Simulation summary

zircon-type ytterbium orthovanadate by r2SCAN meta-GGA → lithium storage capacity with a lower cutoff voltage of 0.05 V 558 mAh/g, relative volume change upon reaction with lithium down to 0.05 V 45 %
UZrO4 (uranium zirconium oxide) (No. 123) by r2SCAN meta-GGA → lithium storage capacity with a lower cutoff voltage of 0.05 V 273 mAh/g, relative volume change upon reaction with lithium down to 0.05 V 47 %